Computed values

HSE06 run on YIn6 in P4/nbm, (100) surface, 9.8 Å film finished: computed band gap = 0.00 eV
rMS-RPBEl run on BeCd₂HgTe₄ in #121 finished: mean electron effective mass = 0.08 m_e
MACE-MPA-0 (machine-learned potential) run on AlGaSiO₅ in #36 finished: formation energy = -2.63 eV/atom
LDA run on TaH₂ in #225 finished: formation energy = -0.30 eV/atom
r²SCAN run on IrNi5 in Amm2, (010) surface, 5.1 Å film finished: surface energy = 2.47 J/m2
Hartree-Fock run on Na2MgZrSe4 in P2/m finished: volume = 24.7 Å³/atom
SevenNet-l3i5 (machine-learned potential) run on α-ThSi2-type CaSi₂, substitutional Cd impurity at the Ca site, 1 in 18 finished: substitution energy = 2.08 eV
HISS run on ZrNiSi₂ in #63, (001)-oriented surface, 5.7 Å film finished: density of states within about 0.2 eV of the Fermi level = 0.438 states/eV per atom
PBEsol run on HfTeH2 in R3m, Sb substituting for Te, 1 in 16 (remark: doubtful) finished: substitution energy = 1.00 eV
r²SCAN run on W₂MoVO₈ in #65, (010)-oriented surface, 3.4 Å film finished: surface energy = 1.08 J/m2
PET-OMat-S (machine-learned potential) run on GdH₃ in #165, neutral H monovacancy (12-fold site), 24-atom cell, Gd-rich finished: formation energy = -0.09 eV
HSE06 run on Pd₃Zn₂Al₂ in #166 finished: computed band gap = 0.00 eV
SevenNet-l3i5 (machine-learned potential) run on SrCrMn2F8 in Cmmm (remark: not the ground state; without LO-TO splitting) finished: highest zone-center phonon frequency = 443 cm-1
r²SCAN run on Hf₈Sn in #139, (100)-oriented surface, 14.2 Å film finished: work function = 3.52 eV
PBEsol+SOC run on Mn₂HfWO₈ in #65, (010)-oriented surface, 3.5 Å film (remark: not the ground state) finished: ionization energy = 7.06 eV
LDA run on ZrNb₂MoN₄ in #156, (11-20)-oriented surface, 4.5 Å film (remark: doubtful: it includes the strain energy of another functional's geometry) finished: surface energy = 2.70 J/m2